First-principles data

Rb2NbO3F (I4mm, No. 107) | HSE06 hybrid DFT | cell volume per atom 16.7 Å³/atom
W5MoN6 (P3m1), +2% biaxial strain in the (0001) plane | optB88-vdW | cell volume per atom 12.2 Å³/atom
Sb3AsTe3 (R-3m, No. 166) | r²SCAN+D3(BJ) | cell volume per atom 30.4 Å³/atom
La9Co2NiBi3 (P-3m1, No. 164), uniaxially strained by -1.2% along [1-100] | GGA-PBEsol | cell volume per atom 29.1 Å³/atom